First-principles data

formula; theory; remark; result
amorphous Ge21Te11Se68; r2SCAN with HSE06's shift; "a learned potential made the glass; this method failed a lab check: Tauc gap, between like materials"; calculated Tauc bandgap E_g 1.54 eV
amorphous Hf85Ti8Ta7 oxide; r2SCAN with HSE06's shift; a learned potential made the glass; "calculated Tauc bandgap E_g 4.68 eV; n(633 nm) 2.114"
amorphous Si0.56Ca0.32Ba0.12O0.685N0.583; r2SCAN with HSE06's shift; a learned potential made the glass; "calculated Tauc bandgap E_g 4.42 eV; n(633 nm) 1.847"
amorphous (SiO2)0.726(B2O3)0.274; r2SCAN with HSE06's shift; a learned potential made the glass; "calculated Tauc bandgap E_g 8.27 eV; n(633 nm) 1.463"
amorphous (SnO2)0.54(SiO2)0.275(ZnO)0.127(Ga2O3)0.058; r2SCAN with HSE06's shift; a learned potential made the glass; "calculated Tauc bandgap E_g 2.99 eV; n(633 nm) 1.888"
amorphous Ge50Si10Se40 (at.%); r2SCAN with HSE06's shift; "a learned potential made the glass; this method failed a lab check: Tauc gap, between like materials"; calculated Tauc bandgap E_g 0.764 eV
amorphous Ge40S60 (at.%); r2SCAN with HSE06's shift; "a learned potential made the glass; this method failed a lab check: Tauc gap, between like materials"; calculated Tauc bandgap E_g 1.69 eV
amorphous Si0.51Al0.38Y0.11O0.859N0.597; r2SCAN with HSE06's shift; a learned potential made the glass; "calculated Tauc bandgap E_g 4.99 eV; n(633 nm) 1.833"
amorphous (B2O3)0.307(MgO)0.248(ZrO2)0.235(SiO2)0.209; r2SCAN with HSE06's shift; a learned potential made the glass; "calculated Tauc bandgap E_g 5.87 eV; n(633 nm) 1.700"
amorphous P11Te89; r2SCAN with HSE06's shift; "a learned potential made the glass; this method failed a lab check: Tauc gap, between like materials"; calculated Tauc bandgap E_g 0.462 eV
amorphous Si72B28 oxide; r2SCAN with HSE06's shift; a learned potential made the glass; "calculated Tauc bandgap E_g 8.07 eV; n(633 nm) 1.469"
amorphous Al62Si32Zr6 oxide; r2SCAN with HSE06's shift; a learned potential made the glass; "calculated Tauc bandgap E_g 5.92 eV; n(633 nm) 1.634"
amorphous Sb20Sn5Te75; r2SCAN with HSE06's shift; "a learned potential made the glass; this method failed a lab check: Tauc gap, between like materials"; calculated Tauc bandgap E_g 0.293 eV
amorphous In12Ag5Ge17Te66; r2SCAN with HSE06's shift; "a learned potential made the glass; this method failed a lab check: Tauc gap, between like materials"; calculated Tauc bandgap E_g 0.585 eV
amorphous Al0.61Si0.39O1.407N0.192; r2SCAN with HSE06's shift; a learned potential made the glass; "calculated Tauc bandgap E_g 5.54 eV; n(633 nm) 1.659"
amorphous (HfO2)0.942(Ta2O5)0.058; r2SCAN with HSE06's shift; a learned potential made the glass; "calculated Tauc bandgap E_g 5.01 eV; n(633 nm) 2.112"
amorphous Ge33Te34Se33; r2SCAN with HSE06's shift; "a learned potential made the glass; this method failed a lab check: Tauc gap, between like materials"; calculated Tauc bandgap E_g 0.890 eV
amorphous (ZrO2)0.38(GeO2)0.35(HfO2)0.27; r2SCAN with HSE06's shift; a learned potential made the glass; "calculated Tauc bandgap E_g 5.17 eV; n(633 nm) 2.021"
amorphous Hf0.64Sc0.28Zr0.08O1.307N0.369; r2SCAN with HSE06's shift; a learned potential made the glass; "calculated Tauc bandgap E_g 3.63 eV; n(633 nm) 2.281"
amorphous Y0.46Hf0.38Al0.16O0.935N0.503; r2SCAN with HSE06's shift; a learned potential made the glass; "calculated Tauc bandgap E_g 3.67 eV; n(633 nm) 2.211"
amorphous (SnO2)0.742(In2O3)0.258; r2SCAN with HSE06's shift; a learned potential made the glass; "calculated Tauc bandgap E_g 2.15 eV; n(633 nm) 2.092"
amorphous Si51Sr30Al19 oxynitride with 19% N; r2SCAN with HSE06's shift; a learned potential made the glass; "calculated Tauc bandgap E_g 5.06 eV; n(633 nm) 1.686"
amorphous Ge23Si37Te40; r2SCAN with HSE06's shift; "a learned potential made the glass; this method failed a lab check: Tauc gap, between like materials"; calculated Tauc bandgap E_g 0.782 eV
amorphous (ZrO2)0.452(La2O3)0.155(Y2O3)0.135(HfO2)0.258; r2SCAN with HSE06's shift; a learned potential made the glass; "calculated Tauc bandgap E_g 5.35 eV; n(633 nm) 2.100"